DFT results

formula  system  theory  remark  lower limit of log10 of the uptake rate on TiN(100) over that on Si3N4 (150 °C)  upper limit of log10 of the uptake rate on TiN(100) over that on Si3N4 (150 °C)
bare TiN(100) versus amorphous Si3N4 with 4.3 NH2 and 4.3 NH per nm²  initial uptake of bis(ethylcyclopentadienyl)ruthenium after the inhibitor benzotriazole (100 Pa; a layer with a one-molecule gap in each cell wherever it stays), precursor at 10 Pa  transition-state theory on optB88-vdW//r2SCAN+rVV10 (no better than guessing on published processes)  r2SCAN+rVV10 missed its lab check on sticking probabilities; first steps on ideal surfaces, not a film's selectivity; one patch of a glass that a learned potential made; the limits are for a further step that takes 1 s or no time; the slab has a lower form; this approach missed its lab check on selectivity; uptake on TiN(100) may be too low  -37.8  -15.0